Computed values

According to rSCAN, the (100) face of Zn3SSe2 (Cmc2_1, #36) (5.9 Å film) (remark: doubtful: it includes the strain energy of another functional's geometry) has a surface energy of 0.43 J/m².
According to DFT-r2SCAN, the (010) face of In2GaAs2Sb (Cm, #8) (6.4 Å film) has a surface energy of 0.55 J/m².
At the DFT-PBEsol level, the (100) face of Sc4AlN5 (C2/m, #12) (18.0 Å film) shows a surface energy of 3.61 J/m².
According to optB88-vdW, the (11-20) face of hcp hafnium (6.4 Å film) (remark: doubtful: it includes the strain energy of another functional's geometry) has a surface energy of 2.10 J/m².
At the SevenNet-0 (machine-learned potential) level, the (100) face of MgZnF4 (P-42_1m, #113) (9.5 Å film) shows a surface energy of 0.56 J/m².
At the MEAM (force field) level, the (100) face of MnFe6 (C2/m, #12) (8.9 Å film) shows a surface energy of 2.45 J/m².
According to DFT-PBEsol, the (100) face of t-zirconia (9.1 Å film) (remark: doubtful: it includes the strain energy of another functional's geometry) has a surface energy of 1.53 J/m². Measurements on ZrO2 (tetragonal, P42/nmc) find a mean surface energy of 0.9 J/m² (nanostructure, surface enthalpy, nanocrystalline samples, area from XRD crystallite size, oxide melt solution calorimetry).
At the PET-MAD-S 1.6+D3(BJ) (machine-learned potential) level, the (110) surface of BaSrF2Cl2 (Imma) (8.6 Å film) shows a surface energy of 0.59 J/m².